First-principles data

| Compound | Symmetry | Case | Functional | Remark | Mean electronic relative permittivity |
|---|---|---|---|---|---|
| Pb2HfTiO6 | R3m | - | PBEsol | - | 6.901 |
| SnSSe | P-3m1 | (0001)-plane biaxial strain: -0.8% | PBE+D3(BJ) | doubtful | 10.10 |